First-principles data

crystal & system & method & remark & result \\
\hline
solid Mn(C10H27Si3)(C9H21Si2) (C10H27Si3 has SMILES C[Si](C)(C)[C-]([Si](C)(C)C)[Si](C)(C)C, C9H21Si2 has SMILES C[Si](C)(C)C=C[CH-][Si](C)(C)C) & molecular solid, P-1, 2 f.u. per primitive cell & rev-vdW-DF2 & this method missed its lab check on differences between like compounds; this functional's sublimation energies depend on the pseudopotentials & static sublimation energy (no vibrations) 140.5 kJ/mol; sublimation enthalpy at 298 K 137.4 kJ/mol; energy to separate the crystal into unrelaxed molecules 143.9 kJ/mol; energy change of a free molecule on relaxing from its shape in the crystal -3.5 kJ/mol \\
solid Cr(C15H22)(CO)3 (C15H22 has SMILES Cc1ccc2c(c1)C(C)(C)CCCC2C) & P212121 molecular crystal, primitive cell of 4 formula units & PBE0-D4//rev-vdW-DF2 & the same calculation in rev-vdW-DF2 missed its lab check on differences between like compounds & static sublimation energy (no vibrations) 110.7 kJ/mol; sublimation enthalpy at 298 K (estimated as the static energy minus 2RT) 105.7 kJ/mol; D4 dispersion part of the static sublimation energy 110.1 kJ/mol \\
sublimation Ga3(CH2SiMe3)6(N3)3(s) → Ga3(CH2SiMe3)6(N3)3(g) (CH2SiMe3 has SMILES C[Si](C)(C)[CH2-]) & molecular solid, P-1, 2 f.u. per primitive cell & rev-vdW-DF2 & this method missed its lab check on differences between like compounds; this functional's sublimation energies depend on the pseudopotentials & static sublimation energy (no vibrations) 181.6 kJ/mol; sublimation enthalpy at 298 K (estimated as the static energy minus 2RT) 176.7 kJ/mol; energy to separate the crystal into unrelaxed molecules 193.1 kJ/mol; energy change of a free molecule on relaxing from its shape in the crystal -11.5 kJ/mol \\
solid Cr(C6H5F)(CO)3 (C6H5F has SMILES Fc1ccccc1) & molecular solid, P21/c, 4 f.u. per primitive cell & r2SCAN+rVV10//rev-vdW-DF2 & the same calculation in rev-vdW-DF2 missed its lab check on differences between like compounds & static sublimation energy (no vibrations) 109.4 kJ/mol; sublimation enthalpy at 298 K 103.2 kJ/mol \\
solid Ti(C9H19O4Si2)2(OSiMe3)2 (C9H19O4Si2 has SMILES C[Si](C)(C)OC(=O)C=C([O-])O[Si](C)(C)C) & molecular crystal, space group C2/c, 2 formula units per primitive cell, hypothetical packing copied from the Zr analogue & r2SCAN-D4//rev-vdW-DF2 & the same calculation in rev-vdW-DF2 missed its lab check on differences between like compounds & static sublimation energy (no vibrations) 121.1 kJ/mol; sublimation enthalpy at 298 K 117.1 kJ/mol; D4 dispersion part of the static sublimation energy 98.4 kJ/mol \\
solid Pb(C15H27Si)2 (C15H27Si has SMILES Cc1c(C)c([Si](C)(C)C(C)(C)C)[c-](C)c1C) & molecular solid, space group P21/c, 2 f.u. per primitive cell, ordered approximation to the disordered crystal & PBE0-D4//rev-vdW-DF2 & the same calculation in rev-vdW-DF2 missed its lab check on differences between like compounds & static sublimation energy (no vibrations) 136.7 kJ/mol; sublimation enthalpy at 298 K (estimated as the static energy minus 2RT) 131.7 kJ/mol; D4 dispersion part of the static sublimation energy 162.3 kJ/mol \\
sublimation 1/2 Fe2(C9H20N3)2(hmds)2(s) → FeC15H38N4Si2(g) (C9H20N3 has SMILES CCN(CC)C(=[N-])N(CC)CC) & molecular solid, P-1, 2 f.u. per primitive cell & r2SCAN+rVV10//rev-vdW-DF2 & the same calculation in rev-vdW-DF2 missed its lab check on differences between like compounds; the crystal's bond lengths may be wrong, to judge by measurements & static sublimation energy (no vibrations) 252.6 kJ/mol; sublimation enthalpy at 298 K (estimated as the static energy minus 2RT) 247.6 kJ/mol \\
sublimation Zr2(C8H20N2Si)4(s) → Zr2(C8H20N2Si)4(g) (C8H20N2Si has SMILES CC(C)[N-][Si](C)(C)[N-]C(C)C) & molecular solid, P21/c, 4 f.u. per primitive cell & rev-vdW-DF2 & this method missed its lab check on differences between like compounds; this functional's sublimation energies depend on the pseudopotentials & static sublimation energy (no vibrations) 189.9 kJ/mol; sublimation enthalpy at 298 K (estimated as the static energy minus 2RT) 184.9 kJ/mol; energy to separate the crystal into unrelaxed molecules 202.5 kJ/mol; energy change of a free molecule on relaxing from its shape in the crystal -12.7 kJ/mol \\